Calculated properties

When Ni<sub>2</sub>Rh<sub>7</sub>Y<sub>3</sub> (R-3m) is calculated with r2SCAN, the free-carrier plasma energy without interband screening is 3.47 eV, the minimum unscreened plasma energy over polarizations is 3.18 eV, the lowest plasmon excitation energy is 9.92 eV, the −ε′/ε″ (633 nm) is 0.43, the solar absorptance of an opaque sample is 32 % and the light transmittance τ<sub>v</sub> of a 10 nm layer is 18 %. We ran r2SCAN+rVV10 on InMo3Se3 (P63/m) and found that its free-carrier plasma energy without interband screening is 1.78 eV, its minimum unscreened plasma energy over polarizations is 0.14 eV, its lowest plasmon excitation energy is 0.70 eV, its interband threshold energy E<sub>ib</sub> is 1.71 eV, its width of the transparency window above the plasmon is 1.00 eV and its solar absorptance of an opaque sample is 57 %. We ran r2SCAN on CaLaO<sub>4</sub>Sr<sub>2</sub> (P2/m) and found that its free-carrier plasma energy without interband screening is 3.73 eV, its minimum unscreened plasma energy over polarizations is 3.49 eV, its lowest plasmon excitation energy is 1.93 eV, its interband threshold energy E<sub>ib</sub> is 0.68 eV, its width of the transparency window above the plasmon is 3.08 eV and its solar absorptance of an opaque sample is 55 %. When ZrRu5Ga4 (P4/mmm) is calculated with r2SCAN, the free-carrier plasma energy without interband screening is 5.49 eV, the minimum unscreened plasma energy over polarizations is 4.06 eV, the lowest plasmon excitation energy is 20.30 eV, the solar absorptance of an opaque sample is 44 %, the light transmittance τ<sub>v</sub> of a 10 nm layer is 29 % and the spectral width of the hyperbolic regime is 0.00 eV. We ran r2SCAN on CaGe<sub>3</sub>Ni (I4mm) and found that its free-carrier plasma energy without interband screening is 4.80 eV, its minimum unscreened plasma energy over polarizations is 4.24 eV, its lowest plasmon excitation energy is 15.47 eV, its solar absorptance of an opaque sample is 39 %, its light transmittance τ<sub>v</sub> of a 10 nm layer is 18 % and its spectral width of the hyperbolic regime is 0.00 eV. We ran r2SCAN on TiZn<sub>6</sub>Zr (P-6m2) and found that its free-carrier plasma energy without interband screening is 3.87 eV, its minimum unscreened plasma energy over polarizations is 3.62 eV, its lowest plasmon excitation energy is 14.74 eV, its −ε′/ε″ (633 nm) is 0.03, its solar absorptance of an opaque sample is 44 % and its light transmittance τ<sub>v</sub> of a 10 nm layer is 27 %. We ran r2SCAN on AuBa<sub>2</sub>In<sub>3</sub>Sn<sub>4</sub> (P-4m2) and found that its free-carrier plasma energy without interband screening is 4.52 eV, its minimum unscreened plasma energy over polarizations is 1.68 eV, its lowest plasmon excitation energy is 10.85 eV, its −ε′/ε″ (633 nm) is 0.15, its solar absorptance of an opaque sample is 39 % and its light transmittance τ<sub>v</sub> of a 10 nm layer is 21 %. When BRh<sub>3</sub>Sn (R-3m) is calculated with r2SCAN, the free-carrier plasma energy without interband screening is 2.95 eV, the minimum unscreened plasma energy over polarizations is 2.68 eV, the lowest plasmon excitation energy is 16.60 eV, the solar absorptance of an opaque sample is 40 %, the light transmittance τ<sub>v</sub> of a 10 nm layer is 14 % and the spectral width of the hyperbolic regime is 0.00 eV. When MoRhIr6 (P-6m2) is calculated with r2SCAN, the free-carrier plasma energy without interband screening is 6.09 eV, the minimum unscreened plasma energy over polarizations is 5.55 eV, the −ε′/ε″ (633 nm) is 0.08, the solar absorptance of an opaque sample is 29 %, the light transmittance τ<sub>v</sub> of a 10 nm layer is 11 % and the spectral width of the hyperbolic regime is 0.00 eV. We ran r2SCAN on Au<sub>6</sub>InZn (P4/mmm) and found that its free-carrier plasma energy without interband screening is 8.31 eV, its −ε′/ε″ (633 nm) is 1.1, its solar absorptance of an opaque sample is 22 %, its light transmittance τ<sub>v</sub> of a 10 nm layer is 37 %, its spectral width of the hyperbolic regime is 0.00 eV and its interband ε<sub>2</sub> averaged over 800–2500 nm is 8.4. We ran r2SCAN on AgAl<sub>3</sub>Sc<sub>4</sub> (I4/mmm) and found that its free-carrier plasma energy without interband screening is 3.28 eV, its lowest plasmon excitation energy is 13.70 eV, its −ε′/ε″ (633 nm) is 0.12, its solar absorptance of an opaque sample is 46 %, its light transmittance τ<sub>v</sub> of a 10 nm layer is 25 % and its spectral width of the hyperbolic regime is 0.00 eV. When AmBr<sub>6</sub>Cs<sub>2</sub>Cu (Fm-3m) is calculated with r2SCAN+rVV10, the free-carrier plasma energy without interband screening is 1.07 eV, the lowest plasmon excitation energy is 0.93 eV, the width of the transparency window above the plasmon is 2.53 eV, the solar absorptance of an opaque sample is 89 %, the light transmittance τ<sub>v</sub> of a 10 nm layer is 96 % and the interband ε<sub>2</sub> averaged over 800–2500 nm is 1.6. When Ag<sub>2</sub>Al<sub>5</sub>Ga<sub>5</sub> (C2/m) is calculated with r2SCAN, the free-carrier plasma energy without interband screening is 7.10 eV, the minimum unscreened plasma energy over polarizations is 6.31 eV, the lowest plasmon excitation energy is 13.43 eV, the −ε′/ε″ (633 nm) is 1.7, the solar absorptance of an opaque sample is 13 % and the light transmittance τ<sub>v</sub> of a 10 nm layer is 9 %. We ran r2SCAN on B<sub>2</sub>NiRh<sub>3</sub> (C2/m) and found that its free-carrier plasma energy without interband screening is 4.48 eV, its minimum unscreened plasma energy over polarizations is 4.05 eV, its lowest plasmon excitation energy is 22.85 eV, its −ε′/ε″ (633 nm) is 0.39, its solar absorptance of an opaque sample is 36 % and its light transmittance τ<sub>v</sub> of a 10 nm layer is 28 %. When Au<sub>2</sub>BiSr<sub>2</sub> (Immm) is calculated with r2SCAN+rVV10, the free-carrier plasma energy without interband screening is 4.54 eV, the minimum unscreened plasma energy over polarizations is 3.06 eV, the lowest plasmon excitation energy is 9.05 eV, the solar absorptance of an opaque sample is 48 %, the light transmittance τ<sub>v</sub> of a 10 nm layer is 23 % and the spectral width of the hyperbolic regime is 0.00 eV. When RhSiZr (P-62m) is calculated with r2SCAN, the free-carrier plasma energy without interband screening is 2.70 eV, the minimum unscreened plasma energy over polarizations is 2.25 eV, the lowest plasmon excitation energy is 18.72 eV, the solar absorptance of an opaque sample is 47 %, the light transmittance τ<sub>v</sub> of a 10 nm layer is 20 % and the spectral width of the hyperbolic regime is 0.00 eV. When In<sub>3</sub>Lu<sub>5</sub>O (I4/mcm) is calculated with r2SCAN, the free-carrier plasma energy without interband screening is 1.64 eV, the minimum unscreened plasma energy over polarizations is 1.53 eV, the lowest plasmon excitation energy is 13.54 eV, the −ε′/ε″ (633 nm) is 0.30, the solar absorptance of an opaque sample is 43 % and the light transmittance τ<sub>v</sub> of a 10 nm layer is 32 %. When Rh<sub>4</sub>SnTiZn<sub>2</sub> (P4/mmm) is calculated with r2SCAN, the free-carrier plasma energy without interband screening is 3.75 eV, the minimum unscreened plasma energy over polarizations is 3.55 eV, the lowest plasmon excitation energy is 13.48 eV, the solar absorptance of an opaque sample is 48 %, the light transmittance τ<sub>v</sub> of a 10 nm layer is 17 % and the spectral width of the hyperbolic regime is 0.00 eV. When ScCu4Zn2Al (R-3m) is calculated with r2SCAN, the free-carrier plasma energy without interband screening is 5.94 eV, the lowest plasmon excitation energy is 14.17 eV, the −ε′/ε″ (633 nm) is 0.51, the solar absorptance of an opaque sample is 32 %, the light transmittance τ<sub>v</sub> of a 10 nm layer is 28 % and the spectral width of the hyperbolic regime is 0.00 eV. When As<sub>6</sub>Ca<sub>4</sub>Ir<sub>7</sub> (Im-3m) is calculated with r2SCAN, the free-carrier plasma energy without interband screening is 2.12 eV, the lowest plasmon excitation energy is 17.60 eV, the solar absorptance of an opaque sample is 50 %, the light transmittance τ<sub>v</sub> of a 10 nm layer is 27 % and the interband ε<sub>2</sub> averaged over 800–2500 nm is 23. We ran r2SCAN on Ga<sub>3</sub>PdRh<sub>4</sub> (P4/mmm) and found that its free-carrier plasma energy without interband screening is 3.83 eV, its minimum unscreened plasma energy over polarizations is 3.73 eV, its lowest plasmon excitation energy is 18.58 eV, its −ε′/ε″ (633 nm) is 0.06, its solar absorptance of an opaque sample is 42 % and its light transmittance τ<sub>v</sub> of a 10 nm layer is 22 %. We ran r2SCAN on Al<sub>4</sub>La<sub>3</sub>Pd<sub>2</sub> (C2/m) and found that its free-carrier plasma energy without interband screening is 2.51 eV, its minimum unscreened plasma energy over polarizations is 1.92 eV, its lowest plasmon excitation energy is 12.50 eV, its −ε′/ε″ (633 nm) is 0.13, its solar absorptance of an opaque sample is 42 % and its light transmittance τ<sub>v</sub> of a 10 nm layer is 25 %. When C<sub>2</sub>Hf<sub>3</sub>N (Immm) is calculated with r2SCAN, the free-carrier plasma energy without interband screening is 5.86 eV, the minimum unscreened plasma energy over polarizations is 5.60 eV, the lowest plasmon excitation energy is 22.13 eV, the solar absorptance of an opaque sample is 49 %, the light transmittance τ<sub>v</sub> of a 10 nm layer is 58 % and the spectral width of the hyperbolic regime is 0.00 eV. We ran r2SCAN on O<sub>2</sub>Pd (P4<sub>2</sub>/mnm) and found that its free-carrier plasma energy without interband screening is 3.10 eV, its minimum unscreened plasma energy over polarizations is 2.99 eV, its lowest plasmon excitation energy is 8.84 eV, its solar absorptance of an opaque sample is 63 %, its light transmittance τ<sub>v</sub> of a 10 nm layer is 49 % and its spectral width of the hyperbolic regime is 0.00 eV.